DFT results

formula; space group; theory; remark; result
Sc2InYN4 (scandium indium yttrium nitride); #10; PBEsol; -; "transverse speed of sound in a polycrystal 4.608 km/s; elastic Debye temperature 658.4 K"
Cd5ZnTe2S2Se2; #8; Stillinger-Weber (force field); -; "transverse speed of sound in a polycrystal 2.291 km/s; elastic Debye temperature 251.2 K"
La2Co2O3S2; #139; PBEsol; not the ground state; "transverse speed of sound in a polycrystal 2.542 km/s; elastic Debye temperature 343.3 K"
Be4SO3; #38; MACE-MPA-0 (machine-learned potential); -; "transverse speed of sound in a polycrystal 5.734 km/s; elastic Debye temperature 915.9 K"
MgCu2SiS3Se; #8; HISS+SOC; -; "transverse speed of sound in a polycrystal 2.875 km/s; elastic Debye temperature 355.8 K"
Au2GeSe3; Cc; PBEsol; -; "transverse speed of sound in a polycrystal 1.327 km/s; elastic Debye temperature 153.6 K"
Mg2CdZnSeS3; #8; PBEsol; -; "transverse speed of sound in a polycrystal 2.346 km/s; elastic Debye temperature 276.3 K; hole mass (harmonic mean over directions) 0.448 m_e"
SnSi5 (tin silicide); #44; PBEsol; -; "transverse speed of sound in a polycrystal 3.991 km/s; elastic Debye temperature 469.7 K"
HgZn2SeTe2; #44; PBEsol; -; "transverse speed of sound in a polycrystal 1.792 km/s; elastic Debye temperature 196.8 K"
CuAuCdSiTe4; #82; PBEsol; -; "transverse speed of sound in a polycrystal 1.727 km/s; elastic Debye temperature 188.7 K"
CsLiAgCl2I; #4; PBEsol; -; "transverse speed of sound in a polycrystal 0.922 km/s; elastic Debye temperature 97.66 K"
Ca3SnPb2Se6 (calcium tin lead selenide); #12; PET-MAD-S 1.6 (machine-learned potential); -; "transverse speed of sound in a polycrystal 2.290 km/s; elastic Debye temperature 250.6 K"